DFT results

* BaAg2Ge3 (P6/mmm, #191): GGA-PBEsol cell volume per atom 21.6 Å³/atom
* Cs3K2AgSb2 (R-3m), -1.2% biaxial strain in the (10-10) plane: MACE-MPA-0 (machine-learned potential) cell volume per atom 41.6 Å³/atom
* GeH3BCl5NSi (P21/m, #11): rVV10 cell volume per atom 19.5 Å³/atom
* HfIrFeB2 (I-4m2, #119): r²SCAN cell volume per atom 11.2 Å³/atom
* In4Al3P3As4 (R3m, #160), P = 4.5 GPa: GGA-PBEsol cell volume per atom 23.2 Å³/atom
* Mn2Pd4InSb (R-3m, #166): GGA-PBEsol cell volume per atom 15.9 Å³/atom
* ordered Ga0.375Al0.625As (Cm, #8): GGA-PBEsol cell volume per atom 22.8 Å³/atom
* delafossite PdCoO2: r²SCAN cell volume per atom 10.3 Å³/atom